{"compound": "ScAuBa₂O₄", "space_group": "P4/mmm, no. 123", "method": "DFT (r2SCAN)", "energy of formation [eV per atom]": -2.8}
{"compound": "SnMnZnO₄", "space_group": "P4₁22, no. 91", "system": "temperature: 300", "method": "r²SCAN+U", "share of the heat-carrying phonons' scattering that is by four-phonon collisions at 300 K by the Boltzmann equation in r2SCAN+U [%]": 4.1, "free path beyond which half of the heat is carried at 300 K by the Boltzmann equation in r2SCAN+U [nm]": 183.9}